r2SCAN meta-GGA predicts that Ag at the Σ17 (530)[001] symmetric tilt grain boundary in bcc Mo (substituting for Mo 0.5 Å from the boundary plane, one solute atom per 0.87 nm²) (remark: this method missed its lab check) has an energy of the segregated solute minus that of the solute on a substitutional site in bulk Mo of -0.88 eV. r2SCAN meta-GGA gives Re segregated to the coincidence interface between Mo(110) and TiN(001) (one solute atom per 0.84 nm², with TiN strained -1.9% and -4.1% to fit a 12:10 surface-cell match at 26.2° rotation) (remark: not checked against measurements; an idealized interface, with no sites tried inside the TiN) a lowest segregation energy, referenced to a substitutional site in bulk Mo (negative values favour segregation) of -0.25 eV.